Computed values

At the r2SCAN (relaxing) level, the Mo Σ5(310) grain boundary with substitutional S at the tight site shows an E_seg per defect of -2.78 eV, a GB excess volume of 0.790 angstrom and a specific resistance γ_R of 1.434 fΩ m².
According to PET-MAD (a learned potential), a Σ5(310) grain boundary in Cu with C in hole 2 has an E_seg per defect of -0.597 eV and a GB excess volume of 0.432 angstrom.